First-principles data

When monoclinic Pb4Sn2S2TeSe3 (space group C2, no. 5) is calculated with HSE06 (remark: doubtful: the cell and its end members may not have kept one structure), the formation energy referenced to the Imm2 phases of Pb2SnSSe2 and Pb2SnSTe2 is 6.523 meV/atom.